compound  system  theory  remark  result
SiI3 adsorbed on Ni/Si-terminated NiSi(010) (axes b < a < c)  -  r²SCAN+rVV10//rev-vdW-DF2  the same calculation in rev-vdW-DF2 missed its lab check; an adsorbate has partly split; some starts fell apart, so it may be short-lived  formation energy w.r.t. HI(g) + SiH4(g) + H2(g) -4.20 eV
O_i near the a-ZrO2/a-Al2O3 interface  4.3 Å into the amorphous ZrO2 from interface 1, bonded to 1 O + 2 Zr at charge +2, bonded to 3 Zr at charge -2, Fermi level at the VBM of amorphous ZrO2, against O2 molecules  r²SCAN  one site in one model; its depth differs with its charge; not checked against measurements  ΔHf (q = +1) 0.21 eV; ΔHf (q = -2) 2.83 eV
CH2C on Rh(100)  -  optB88-vdW//rev-vdW-DF2  the same calculation in rev-vdW-DF2 missed its lab check  formation energy referenced to gas-phase CH4 and H2 1.50 eV
Al(EtCp)(CH3) adsorbed on Al/Ru-terminated RuAl(110)  -  rev-vdW-DF2  this method missed its lab check; an adsorbate's ring lies on the surface, and has nearly left its metal; some starts fell apart, so it may be short-lived  energy of formation from Al(s), CH4(g) and H2(g) 4.64 eV
In on Si's site near the interface of pseudomorphic Si0.75Ge0.25 on Si(001)  2.0 Å into the Si from interface 1, at a site bonded to 4 Si, Fermi level at the VBM of Si0.75Ge0.25, against tetragonal In and Si  HSE06  one site in one model; a hybrid's energy for a metal is a doubtful reference; not checked against measurements  ΔHf (q = 0) 1.77 eV; ΔHf (q = -1) 1.69 eV
ScCp2 adsorbed on Sc/Si-terminated ScSi(010) (axes c < a < b)  -  optB88-vdW//rev-vdW-DF2  the same calculation in rev-vdW-DF2 missed its lab check  energy of formation from Sc(s), CH4(g) and H2(g) 7.49 eV
SiH3/Mo3Si(110) (Si termination, CO precoverage 3.0 nm⁻²)  cell cross-section 1.35 nm^2  RPBE//rev-vdW-DF2  the same calculation in rev-vdW-DF2 missed its lab check on clean surfaces  formation energy referenced to gas-phase SiH4 and H2 -0.68 eV; adsorption energy difference from the bare surface (positive if weaker) 0.00 eV
TiCp2 adsorbed on Si/Ti-terminated Ti5Si3(0001)  -  r²SCAN+rVV10//rev-vdW-DF2  the same calculation in rev-vdW-DF2 missed its lab check; run without spin, with rev-vdW-DF2's change with spin added; the program warned about an electronic state  energy of formation from Ti(s), CH4(g) and H2(g) 8.38 eV
HCO* on p-cymene-precovered Ru(0001) (0.6 cymene/nm²)  1.59 nm² cell, cymene: p-cymene  RPBE//rev-vdW-DF2  the same calculation in rev-vdW-DF2 missed its lab check on clean surfaces; an adsorbed state may be short-lived  formation energy w.r.t. CH4(g) + H2O(g) + H2(g) 1.86 eV
Cp adsorbed on Si-terminated NiSi2(111) precovered with 7.8 O per nm²  cell cross-section 1.15 nm^2  rev-vdW-DF2  this method missed its lab check on clean surfaces; the layer has a lower arrangement that the search missed; the search may have missed a lower arrangement of the layer; may include a further rebuilding of the surface  formation energy referenced to gas-phase CH4 and H2 5.10 eV; adsorption energy difference from the bare surface (positive if weaker) -0.08 eV
atomic C adsorbed on Al/Cu-terminated η2-CuAl(001) (axes b < c < a)  -  r²SCAN+rVV10//rev-vdW-DF2  the same calculation in rev-vdW-DF2 missed its lab check  formation energy referenced to gas-phase CH4 and H2 2.75 eV
O_i near the a-Al2O3/a-In3GaZn2O8 interface  2.4 Å into the amorphous In3GaZn2O8 from interface 1, bonded to 2 Ga + 1 O at charge +2, bonded to 2 Ga + 1 Zn at charge -2, Fermi level at the VBM of amorphous In3GaZn2O8, against O2 molecules  HSE06  one site in one model; its depth differs with its charge; not checked against measurements  ΔHf (q = -1) 3.51 eV
HCOO on the hfac-covered Ir(111) surface (1.9 hfac nm⁻²)  1.61 nm² cell, hfac: hexafluoroacetylacetonate  optB88-vdW//rev-vdW-DF2  the same calculation in rev-vdW-DF2 missed its lab check on clean surfaces  formation energy w.r.t. H2O(g) + CH4(g) + H2(g) 0.91 eV
an O vacancy near the interface of amorphous La2O3 on amorphous HfO2  2.2 Å into the amorphous HfO2 from interface 2, at a site bonded to 4 Hf, Fermi level at the VBM of amorphous La2O3, against O2 molecules  HISS  one site in one model; not checked against measurements  ΔHf (q = +1) 2.89 eV; ΔHf (q = 0) 6.67 eV; ΔHf (q = -1) 11.31 eV; ΔHf (q = -2) 15.96 eV
H interstitial near the interfaces of ZrO2 on SiO2 on Si(001)  0.3 Å into the amorphous SiO2 from interface 4, the lower (001) face of Si against SiO2, bonded to 1 O at charge +1, bonded to 1 Si at charge -1, Fermi level at the VBM of Si, against H2 molecules  HISS  one site in one model; its depth differs with its charge; not checked against measurements  ΔHf (q = +1) 0.12 eV; ΔHf (q = -1) 1.54 eV
Ti(CH3)Cp2 adsorbed on Si/Ti-terminated C54-TiSi2(131) (axes a < b < c)  -  optB88-vdW//rev-vdW-DF2  the same calculation in rev-vdW-DF2 missed its lab check; an adsorbate's ring lies on the surface, and has nearly left its metal  energy of formation from Ti(s), CH4(g) and H2(g) 8.11 eV
N_O defect in a-Ga-Zn-O (Ga/Zn = 1/1)  in place of an O atom that was bonded to Ga at 1.85 and 1.89 Å and Zn at 2.12 and 2.25 Å, Fermi level at the bottom of the conduction band, with 1/2 N2 and 1/2 O2 as references  HISS  a learned potential made the glass; not checked against measurements, and a related check on crystals missed; one site in one model  charged-state formation energy (q = +1) 7.25 eV; charged-state formation energy (q = -1) 3.17 eV
In_i near the a-Al2O3/a-InGa3Zn2O8 interface  3.8 Å into the amorphous InGa3Zn2O8 from interface 1, bonded to 5 O at charge +3, Fermi level at the VBM of amorphous InGa3Zn2O8, against tetragonal In  HSE06  one site in one model; includes a wider rearrangement of the stack; the defect moves or rebonds away from this site; not converged with the cell's size; a hybrid's energy for a metal is a doubtful reference; not checked against measurements  ΔHf (q = +3) -7.14 eV
H_i near the HfO2/GaN(0001) interface  1.2 Å into the GaN from interface 1, the Ga face, (0001), of GaN against HfO2, bonded to 1 N at charge +1, bonded to 1 Ga + 1 Hf at charge -1, Fermi level at the VBM of GaN, against H2 molecules  HSE06  one site in one model; not checked against measurements  ΔHf (q = +1) -1.04 eV
SiH3SiHSiH3* on NbSi2(10-12) (Si-terminated) with 5.2 I per nm² pre-adsorbed  cell cross-section 1.53 nm^2  rev-vdW-DF2  this method missed its lab check on clean surfaces; the surface itself rearranges; the layer rearranges into a higher form than its reference, and a lower one may exist  formation energy referenced to gas-phase SiH4 and H2 -0.60 eV
N_O in amorphous In-Ga-Zn-O (In:Ga:Zn = 2:2:1)  O site, pre-defect bonds 1.85/1.86 Å to Ga and 2.25 Å to In, EF = EC, vs. ½N2 and ½O2  HISS  a learned potential made the glass; not checked against measurements, and a related check on crystals missed; one site in one model; includes a lasting rearrangement of the glass  charged-state formation energy (q = -1) 3.91 eV
BH2 adsorbed on Mo(321) precovered with 7.2 Br per nm²  1.11 nm² cell  r²SCAN+rVV10//rev-vdW-DF2  the same calculation in rev-vdW-DF2 missed its lab check on clean surfaces  formation energy referenced to gas-phase BH3 and H2 -2.38 eV; adsorption energy difference from the bare surface (positive if weaker) 0.58 eV
P_In defect near the interface between Al2O3 and In-terminated InP(001)  0.4 Å into the InP from interface 1, the upper cation-terminated (001) face of InP against Al2O3, at a site bonded to 3 O + 2 P, Fermi level at the VBM of InP, against black P and tetragonal In  r²SCAN  one site in one model; includes a wider rearrangement of the stack; not checked against measurements  ΔHf (q = +2) 0.87 eV
O_i near the a-HfO2/a-InGaZnO4 interface  a-HfO2, 5.5 Å from interface 2, bonding 2 Hf + 1 O (charge +2) / 3 Hf (charge -2), EF = Ev of a-InGaZnO4, vs. the O2 molecule  HSE06  one site in one model; its depth differs with its charge; not checked against measurements  ΔHf (q = +1) -0.42 eV; ΔHf (q = -1) 3.11 eV